Computed values

HSE06 predicts that SrCaBr$_{2}$ (R-3m, no. 166) (remark: without LO-TO splitting) has a highest optical phonon frequency at Γ of 149 1/cm.